r2SCAN gives an In atom (bonded to 5 O; 3.65 Å from the defect) at an O vacancy (charge 0; the missing O was bonded to 2 In, 1 Ga and 1 Zn; nearest metals In at 1.4 Å, Ga at 1.7 Å, In at 2.5 Å, Zn at 2.6 Å and In at 3.5 Å) in In-Ga-Zn oxide (amorphous, 10:1:1 metal atomic ratio) (remark: such values missed their lab check, which had only other elements; a learned potential made the glass) an indium-115 quadrupolar coupling C_Q of 192 MHz and a quadrupolar asymmetry parameter ηQ of 0.56.
LAK on r²SCAN geometries gives an In atom (bonded to 6 O at 2.04 to 2.48 Å) in amorphous indium-zinc oxide (2:1 In:Zn) (no defects, quench #8) (remark: such values missed their lab check, which had only other elements; a learned potential made the glass) an indium-115 quadrupolar coupling C_Q of 143 MHz.
HSE06 on r²SCAN geometries gives an In atom (bonded to 5 O; 3.11 Å from the defect) at an O vacancy holding two H (charge 0; as two H on metals; the missing O was bonded to 3 In; nearest metals In at 1.9 Å, In at 2.1 Å, In at 2.3 Å, In at 3.1 Å and Ga at 3.4 Å) in In-Ga-Zn oxide (amorphous, 2:1:1 metal atomic ratio) (remark: such values missed their lab check, which had only other elements; a learned potential made the glass) an indium-115 quadrupolar coupling C_Q of 86 MHz.
r²SCAN with semicore states predicts that an In atom (bonded to 6 O at 2.09 to 2.62 Å) in amorphous indium-zinc oxide (5:1 In:Zn) (no defects, quench #7) (remark: such values missed their lab check, which had only other elements; a learned potential made the glass) has an indium-115 quadrupolar coupling C_Q of -306 MHz.
r2SCAN gives an In atom (bonded to 6 O; 3.55 Å from the defect) at an O vacancy with one H 3.8 Å away (charge -1; as H on metal; the missing O was bonded to 3 In; the metals nearest to the vacant site are In at 1.8 Å, In at 1.9 Å, In at 2.2 Å, In at 3.5 Å and In at 3.5 Å) in In2O3 (amorphous) (remark: such values missed their lab check, which had only other elements; a learned potential made the glass; it may ionize in a larger cell; metals trap two of the electrons, and in HSE06 such forms are almost never as stable as charge +1) an indium-115 quadrupolar coupling C_Q of 201 MHz and a quadrupolar asymmetry parameter ηQ of 0.49.
LAK on r²SCAN geometries gives an In atom (bonded to 4 O at 2.04 to 2.12 Å) in In-Ga-Zn oxide (amorphous, 2:1:3 metal atomic ratio) (no defects, quench #5) (remark: such values missed their lab check, which had only other elements; a learned potential made the glass; the sign means little, as η is near 1) an indium-115 quadrupolar coupling C_Q of -271 MHz.
r2SCAN gives an In atom (neighbours O at 2.10, 2.12, 2.13, 2.13 and 2.20 Å; nearest metal Ga at 2.95 Å; 2.36 Å from the defect) at an O vacancy (charge +2; the missing O was bonded to 1 In and 2 Ga; nearest metals Ga at 1.9 Å, Ga at 2.1 Å, In at 2.4 Å, In at 3.4 Å and In at 3.6 Å) in amorphous indium-gallium oxide (1:1 In:Ga) (remark: such values missed their lab check, which had only other elements; a learned potential made the glass; the sign means little, as η is near 1) an indium-115 quadrupolar coupling C_Q of 206 MHz and a quadrupolar asymmetry parameter ηQ of 0.94.
LAK on r²SCAN geometries predicts that an In atom (bonded to 5 O at 2.05 to 2.19 Å) in In-Ga-Zn oxide (amorphous, 1:4:1 metal atomic ratio) (no defects, quench #8) (remark: such values missed their lab check, which had only other elements; a learned potential made the glass) has an indium-115 quadrupolar coupling C_Q of 197 MHz.